RPBE ΔSCF on r2SCAN+rVV10 geometries gives a surface W atom (bonded to 10 W, and to C of the adsorbate; 0.1 Å above the adsorbate-free surface's top heavy atom; one of 4 alike) beside reacted tricarbonyl(1,3-cyclohexadiene)ruthenium (split into C8H8O2Ru (on W) and CO (on W)) on bare W(110) (coverage 0.88 per nm²) (remark: its lab check passed, but had no case like this; other products may be lower) a core-level W 4f7/2 binding energy (from the Fermi level, calibrated to one measured line) of 31.19 eV and a core-level W 4f7/2 binding-energy shift (relative to the substrate's own line) of -0.20 eV.